Relaxed structures from a DFT study of N on O's site next to Zn on In's site in In2O3 (Ia-3)

They can include metastable forms, forms that only their symmetry keeps from distorting, and reference structures, such as a clean host or a free molecule. Many lattices were held, and may come from another functional. Learned potentials proposed many of the starting structures, and made any amorphous part.

A supercell with the defect (31 In, 1 N, 47 O and 1 Zn atoms, charge -1, net moment 1 μB), relaxed in r2SCAN:
80
Lattice="0 10.157 0 0 0 -10.157 -10.157 0 0" pbc="T T T"
In -10.153 5.078 -10.155
O -6.507 1.343 -9.184
O -3.65 3.736 -9.193
O -8.727 6.403 -9.166
O -1.442 8.81 -9.172
O -0.958 1.415 -8.825
O -9.188 3.637 -8.821
O -4.111 6.5 -8.813
O -6.045 8.731 -8.83
O -3.742 0.961 -8.744
O -6.421 4.104 -8.738
O -1.34 6.044 -8.724
O -8.822 9.194 -8.666
In -5.077 2.535 -7.968
In -10.151 7.624 -7.954
In -7.27 0.001 -7.612
In -7.96 5.075 -7.614
In -2.882 5.078 -7.617
In -2.19 10.155 -7.617
In -10.148 2.525 -7.273
In -5.08 7.623 -7.278
O -8.809 0.972 -6.5
O -1.338 4.108 -6.505
O -6.42 6.053 -6.501
O -3.741 9.195 -6.501
O -6.041 1.428 -6.424
O -4.109 3.656 -6.422
O -9.189 6.508 -6.405
O -0.959 8.738 -6.405
O -8.726 3.735 -6.051
O -6.496 8.815 -6.052
O -1.418 1.34 -6.048
O -3.651 6.422 -6.044
In -5.095 0.003 -5.062
In -7.623 2.182 -5.054
In -2.532 2.881 -5.076
In -10.151 5.071 -5.077
In -5.081 5.084 -5.078
In -7.625 7.302 -5.057
In -2.538 7.972 -5.079
In -10.124 0.002 -5.043
O -3.647 1.341 -4.116
O -6.506 3.753 -4.117
O -1.42 6.422 -4.111
O -8.691 8.854 -4.057
O -6.419 0.977 -3.657
O -9.181 1.438 -3.749
O -0.969 3.655 -3.732
O -3.739 4.109 -3.655
O -8.811 6.03 -3.667
O -6.045 6.509 -3.737
O -4.118 8.731 -3.737
O -1.361 9.196 -3.671
In -5.097 2.529 -2.895
In -10.147 7.625 -2.906
Zn -7.871 0.069 -2.591
In -2.887 0.001 -2.541
In -7.271 5.086 -2.536
In -2.194 5.071 -2.531
In -10.13 2.507 -2.203
In -5.115 7.647 -2.189
O -6.471 9.223 -1.468
O -1.36 0.979 -1.431
O -8.813 4.113 -1.426
O -3.748 6.053 -1.432
O -4.12 1.43 -1.348
O -6.045 3.652 -1.345
O -0.989 6.479 -1.333
N -9.287 8.59 -1.242
O -8.7 1.307 -1.017
O -1.414 3.725 -0.965
O -6.494 6.414 -0.958
O -3.668 8.821 -0.967
In -10.135 0 -0.022
In -5.12 0.009 -0.038
In -2.537 2.185 -0.006
In -7.627 2.858 -0.023
In -5.079 5.076 -0.004
In -2.541 7.277 -0.004
In -7.625 7.973 -0.014

A supercell with the defect (31 In, 1 N, 47 O and 1 Zn atoms, charge -1, net moment 1 μB), relaxed in HSE06:
80
Lattice="0 10.157 0 0 0 -10.157 -10.157 0 0" pbc="T T T"
In -10.155 5.075 -10.153
O -6.506 1.339 -9.181
O -3.65 3.736 -9.187
O -8.729 6.398 -9.158
O -1.449 8.808 -9.163
O -0.965 1.411 -8.825
O -9.182 3.634 -8.822
O -4.106 6.497 -8.813
O -6.053 8.728 -8.831
O -3.743 0.967 -8.746
O -6.419 4.097 -8.739
O -1.338 6.048 -8.721
O -8.824 9.187 -8.662
In -5.076 2.535 -7.967
In -10.153 7.624 -7.949
In -7.274 0 -7.611
In -7.956 5.075 -7.614
In -2.879 5.077 -7.616
In -2.192 10.155 -7.617
In -10.147 2.525 -7.275
In -5.08 7.623 -7.28
O -8.808 0.982 -6.499
O -1.335 4.102 -6.503
O -6.417 6.059 -6.5
O -3.742 9.189 -6.502
O -6.045 1.427 -6.428
O -4.103 3.658 -6.421
O -9.183 6.509 -6.403
O -0.964 8.741 -6.403
O -1.415 1.34 -6.055
O -8.725 3.741 -6.059
O -6.494 8.817 -6.056
O -3.65 6.423 -6.05
In -5.088 0.006 -5.068
In -7.619 2.193 -5.06
In -2.529 2.88 -5.077
In -10.15 5.072 -5.076
In -5.08 5.088 -5.077
In -7.626 7.306 -5.057
In -2.536 7.971 -5.079
In -10.121 0.005 -5.042
O -3.64 1.342 -4.11
O -6.503 3.759 -4.111
O -1.419 6.423 -4.104
O -8.698 8.853 -4.055
O -9.176 1.454 -3.76
O -6.402 0.996 -3.672
O -0.975 3.658 -3.732
O -3.739 4.106 -3.657
O -8.813 6.036 -3.668
O -6.052 6.511 -3.738
O -4.112 8.735 -3.739
O -1.359 9.193 -3.674
In -5.089 2.535 -2.893
In -10.151 7.623 -2.905
Zn -7.85 0.087 -2.606
In -2.884 0 -2.542
In -7.275 5.086 -2.535
In -2.197 5.07 -2.529
In -10.13 2.506 -2.204
In -5.116 7.648 -2.193
O -6.471 9.212 -1.463
O -1.36 0.983 -1.431
O -8.814 4.107 -1.424
O -3.753 6.056 -1.431
O -4.116 1.428 -1.347
O -6.051 3.651 -1.344
O -1.001 6.467 -1.33
N -9.312 8.565 -1.219
O -8.707 1.306 -1.016
O -1.413 3.721 -0.969
O -6.495 6.411 -0.964
O -3.67 8.82 -0.975
In -5.12 0.005 -0.036
In -2.538 2.185 -0.006
In -7.628 2.854 -0.022
In -5.08 5.075 -0.004
In -2.542 7.276 -0.004
In -7.627 7.965 -0.013
In -10.139 10.156 -0.019

A supercell with the defect (31 In, 1 N, 47 O and 1 Zn atoms, charge -1, net moment 1 μB), relaxed in PBEsol:
80
Lattice="0 10.157 0 0 0 -10.157 -10.157 0 0" pbc="T T T"
In -10.151 5.081 -10.153
O -6.504 1.344 -9.176
O -3.652 3.735 -9.186
O -8.726 6.41 -9.17
O -1.433 8.813 -9.179
O -0.959 1.413 -8.825
O -9.186 3.645 -8.815
O -4.107 6.498 -8.812
O -6.053 8.731 -8.832
O -3.741 0.965 -8.745
O -6.42 4.102 -8.737
O -1.34 6.048 -8.724
O -8.825 9.191 -8.681
In -5.078 2.532 -7.962
In -10.15 7.625 -7.956
In -7.961 5.073 -7.612
In -2.882 5.077 -7.614
In -7.272 10.155 -7.613
In -2.19 10.155 -7.619
In -10.15 2.527 -7.271
In -5.079 7.623 -7.278
O -8.813 0.971 -6.501
O -1.34 4.105 -6.499
O -6.418 6.051 -6.498
O -3.744 9.194 -6.498
O -6.049 1.423 -6.415
O -4.108 3.655 -6.419
O -9.187 6.501 -6.411
O -0.964 8.739 -6.411
O -6.495 8.809 -6.059
O -1.421 1.34 -6.05
O -8.728 3.729 -6.046
O -3.652 6.421 -6.045
In -2.536 2.88 -5.071
In -10.151 5.071 -5.074
In -5.08 5.078 -5.074
In -7.623 7.292 -5.063
In -2.538 7.972 -5.079
In -5.107 10.154 -5.054
In -10.131 0.002 -5.047
In -7.633 2.168 -5.042
O -3.662 1.34 -4.112
O -6.507 3.742 -4.112
O -1.414 6.427 -4.103
O -8.69 8.851 -4.084
O -9.188 1.419 -3.737
O -0.971 3.657 -3.73
O -3.74 4.104 -3.651
O -8.809 6.035 -3.668
O -6.045 6.504 -3.737
O -4.114 8.73 -3.736
O -1.362 9.195 -3.674
O -6.449 0.954 -3.637
In -5.109 2.518 -2.892
In -10.137 7.637 -2.898
Zn -7.911 0.013 -2.56
In -2.889 0.002 -2.54
In -7.269 5.085 -2.536
In -2.19 5.076 -2.533
In -10.128 2.512 -2.2
In -5.108 7.644 -2.188
O -6.45 9.225 -1.471
O -1.363 0.989 -1.43
O -8.814 4.12 -1.423
O -3.74 6.056 -1.428
O -4.118 1.43 -1.345
O -6.046 3.656 -1.343
O -0.978 6.495 -1.33
N -9.213 8.685 -1.315
O -8.698 1.329 -1.011
O -1.412 3.734 -0.967
O -6.489 6.417 -0.961
O -3.665 8.821 -0.968
In -10.133 0.002 -0.033
In -5.115 0.009 -0.032
In -2.536 2.189 -0.005
In -7.624 2.866 -0.018
In -5.077 5.076 -0.003
In -2.539 7.277 -0.001
In -7.632 7.979 -0.029

A supercell with the defect (31 In, 1 N, 47 O and 1 Zn atoms, charge -1, net moment 1 μB), relaxed in RPBE:
80
Lattice="0 10.157 0 0 0 -10.157 -10.157 0 0" pbc="T T T"
In -10.15 5.081 -10.153
O -6.516 1.339 -9.181
O -3.639 3.741 -9.191
O -8.714 6.403 -9.172
O -1.445 8.819 -9.181
O -0.955 1.424 -8.831
O -9.189 3.631 -8.824
O -4.11 6.509 -8.818
O -6.045 8.721 -8.837
O -3.747 0.959 -8.736
O -6.413 4.106 -8.727
O -1.333 6.044 -8.714
O -8.829 9.197 -8.668
In -5.077 2.533 -7.965
In -10.15 7.625 -7.958
In -7.268 -0.001 -7.613
In -7.96 5.072 -7.612
In -2.882 5.078 -7.615
In -2.19 10.156 -7.619
In -10.149 2.526 -7.27
In -5.079 7.623 -7.277
O -8.817 0.967 -6.511
O -1.333 4.108 -6.512
O -6.413 6.048 -6.508
O -3.75 9.199 -6.508
O -6.042 1.435 -6.411
O -4.11 3.645 -6.414
O -9.191 6.513 -6.403
O -0.958 8.728 -6.404
O -6.506 8.815 -6.054
O -1.431 1.333 -6.046
O -8.716 3.736 -6.045
O -3.641 6.416 -6.042
In -2.534 2.88 -5.072
In -10.151 5.069 -5.075
In -5.08 5.08 -5.075
In -7.624 7.294 -5.06
In -2.539 7.974 -5.079
In -5.105 10.154 -5.054
In -10.128 0.001 -5.048
In -7.63 2.17 -5.045
O -3.647 1.333 -4.117
O -6.518 3.752 -4.118
O -1.427 6.419 -4.111
O -8.676 8.861 -4.072
O -9.196 1.44 -3.751
O -0.968 3.647 -3.735
O -8.816 6.03 -3.656
O -6.041 6.515 -3.741
O -4.118 8.718 -3.741
O -1.356 9.199 -3.663
O -6.437 0.956 -3.632
O -3.747 4.108 -3.641
In -5.107 2.52 -2.896
In -10.14 7.634 -2.905
Zn -7.91 0.025 -2.565
In -2.889 0.001 -2.54
In -7.268 5.086 -2.535
In -2.191 5.075 -2.533
In -10.129 2.511 -2.199
In -5.111 7.645 -2.185
O -6.453 9.226 -1.478
O -1.356 0.983 -1.44
O -8.82 4.12 -1.435
O -3.748 6.054 -1.441
O -4.121 1.443 -1.341
O -6.042 3.644 -1.338
O -0.975 6.504 -1.328
N -9.242 8.646 -1.287
O -8.684 1.31 -1.017
O -1.422 3.739 -0.962
O -6.501 6.409 -0.954
O -3.655 8.828 -0.963
In -10.132 0.002 -0.029
In -5.118 0.011 -0.035
In -2.536 2.187 -0.005
In -7.625 2.863 -0.021
In -5.076 5.076 -0.003
In -2.539 7.277 -0.002
In -7.629 7.98 -0.024
